Within optB88-vdW//rev-vdW-DF2, bond cleavage in N<sub>2</sub>H<sub>4</sub>* yielding NH<sub>2</sub>NH* and H* on the (111) facet of Ir after preadsorption of 1.9 C5H4Et per nm² (1.61 nm² cell) (remark: not checked against measurements) is found to have a reaction energy with each species adsorbed separately of 0.00 eV. The reaction Ga-O + HBr → Ga-Br + H-O of one molecule with one Ga-O bond in amorphous-phase Ga<sub>2</sub>O<sub>3</sub> (at one 1.84 Å bond picked as typical, with the attacked Ga bonded to 4 O, and the leaving O to 3 Ga at angles of 114° and 114° to the bond) was studied in PBE0-D3(BJ) on r2SCAN+rVV10 geometries (remark: the same calculation in r2SCAN+rVV10 missed its lab check on reaction energies; a learned potential made the glass; other bonds change too; the search is unsure in glasses with a metal; the molecule falls apart with no barrier; the attacked bond doesn't fully break; includes a lasting rearrangement of the glass), where its Δ<sub>r</sub>E relative to the infinitely separated molecule and glass, negative if exoergic equals 1.24 eV. Within r2SCAN+rVV10//rev-vdW-DF2, the decomposition of surface-bound CH<sub>3</sub>CH<sub>2</sub>I to surface-bound C<sub>2</sub>H<sub>5</sub> and I on Ru(0001) with 9.8 coadsorbed CO per nm² (1.02 nm² cell) (remark: not checked against measurements) is found to have a reaction energy with each species adsorbed separately of -0.90 eV. Within optB88-vdW//rev-vdW-DF2, the reaction of Al(CH3CH(CH2)CH3)3* with RuCl4* to form Al(CH3CH(CH2)CH3)3Cl* and RuCl3* on Al-terminated RuAl(100) (remark: this method puts whole depositions too far uphill; a bond is so stretched that an adsorbate may be little more than its pieces) is found to have a reaction energy with each species adsorbed separately of -0.29 eV. dissociation of adsorbed CH<sub>3</sub>OH into CH<sub>2</sub>OH* and H* on Al-terminated NiAl(100) was studied in RPBE//rev-vdW-DF2 (remark: not checked against measurements), where its reaction energy with each species adsorbed separately equals -0.46 eV. The etch step (*Ge)GeF3 + Cl2(g) → *GeCl + GeClF3(g) (Cl2 breaking the last Ge-Ge back bond; once the site has reacted with 2 F2) on Ge(111) terminated with one F per outermost Ge atom (1.25 nm² cell) was studied in r2SCAN+rVV10 (remark: not checked against measurements; an adsorbed atom starts beneath the surface), where its E<sub>rxn</sub>, isolated reactants to isolated products equals -2.32 eV. Within HSE06-D3(BJ)//r2SCAN+rVV10, the etch step (*As)2(*AsBr)InBr → the surface without it + InBr(g) (InBr leaving; once the site has reacted with 1 Br2) on clean In<sub>0.5</sub>Ga<sub>0.5</sub>As(110) (1.46 nm² cell) (remark: not checked against measurements; the alloy is an ordered stand-in) is found to have a net reaction energy after product desorption of 3.01 eV and a ΔE<sub>des</sub> of the gaseous product of 1.39 eV. Within ωB97M-V//r2SCAN+rVV10, the reaction O-H* + Ta(NMe2)5 → O-Ta(NMe2)4* + HNMe2 (first ligand exchange) on chlorinated α-Al<sub>2</sub>O<sub>3</sub>(0001) with surface densities of 5.1 nm⁻² terminal Cl and 5.1 nm⁻² bridging OH (1.37 nm² cell) (remark: not checked against measurements; other bonds change too) is found to have an energy of reaction between isolated reactants and isolated products of -0.47 eV, an energy of the adsorbed products relative to the separated reactants, before desorption of -1.05 eV and an energy of desorption of the gaseous product of 0.58 eV. Within optB88-vdW//rev-vdW-DF2, the MoSi<sub>2</sub>(110) surface step SiBrCl(a) → SiCl(a) + Br(a) (tetragonal phase, Mo/Si-terminated) (remark: not checked against measurements) is found to have a reaction energy with each species adsorbed separately of -0.34 eV. Within PBE0-D3(BJ) on r2SCAN+rVV10 geometries, the reaction Si-C + CH3OH → Si-OCH3 + H-C of one molecule with one Si-C bond in amorphous silicon oxycarbide with 9% C and no H (modelled as Si42C10O64) (at one 1.95 Å bond picked as typical, with the attacked Si bonded to 2 O and 2 C, and the leaving C to 4 Si at angles of 96°, 103° and 127° to the bond) (remark: the same calculation in r2SCAN+rVV10 missed its lab check on reaction energies; the glass is a bond-switching model) is found to have a Δ<sub>r</sub>E relative to the infinitely separated molecule and glass, negative if exoergic of 0.71 eV. Within rev-vdW-DF2 on r2SCAN+rVV10 geometries, the reaction B-N + HCl → B-Cl + H-N of one molecule with one B-N bond in amorphous sp²-bonded BN (at one 1.44 Å bond picked as typical, with the attacked B bonded to 3 N, and the leaving N to 3 B at angles of 110° and 119° to the bond) (remark: the same calculation in r2SCAN+rVV10 missed its lab check on reaction energies; the glass is a bond-switching model) is found to have a Δ<sub>r</sub>E relative to the infinitely separated molecule and glass, negative if exoergic of 1.17 eV. Within r2SCAN on r2SCAN+rVV10 geometries, the reaction Sn-O + NH3 → Sn-NH2 + H-O of one molecule with one Sn-O bond in amorphous-phase SnO<sub>2</sub> (at one 2.07 Å bond picked as typical, with the attacked Sn bonded to 5 O, and the leaving O to 3 Sn at angles of 113° and 128° to the bond) (remark: the same calculation in r2SCAN+rVV10 missed its lab check on reaction energies; a learned potential made the glass; other bonds change too; the search is unsure in glasses with a metal; the attacked bond doesn't fully break; includes a lasting rearrangement of the glass) is found to have a Δ<sub>r</sub>E relative to the infinitely separated molecule and glass, negative if exoergic of 2.19 eV.